TiNbCN in I-4m2 by HSE06 => calculated energy gap 0.0 eV
MgTi2B6 in P6/mmm by HSE06 => calculated energy gap 0.0 eV
MnFe<sub>2</sub>Co<sub>3</sub> in P4/mmm, biaxially strained by -1.2% in the (110) plane by HSE06 => calculated energy gap 0.0 eV
LiHfIrGe in F-43m by BEEF-vdW => calculated energy gap 0.9 eV
ordered InGaS<sub>2.5</sub>Se<sub>0.5</sub> in C2, uniaxial strain ∥ [100]: -4.5% by SCAN0 => calculated energy gap 2.0 eV
Ti4ZrN4 in I4/m, -4.5% biaxial strain in the (001) plane, other dimensions held by HSE06 => calculated energy gap 0.0 eV
NbMn<sub>4</sub>Pb in F-43m by PBEsol => calculated energy gap 0.0 eV
Ag<sub>2</sub>HgGeTe<sub>3</sub>S in Cm by evGW0@r2SCAN => calculated energy gap 0.7 eV
Be<sub>4</sub>IrIn in F-43m by HSE06 => calculated energy gap 0.4 eV
NaLiCdO<sub>2</sub> in C2/m, ε<sub>biax</sub> = +2.25% in the (001) plane, all other strains zero by HSE06 => calculated energy gap 2.4 eV
CaSnPb3S5 in Imm2 by PBEsol => calculated energy gap 0.4 eV
ordered In<sub>0.75</sub>Ga<sub>0.25</sub>P<sub>0.25</sub>As<sub>0.75</sub> in R3m by HSE06 => calculated energy gap 0.4 eV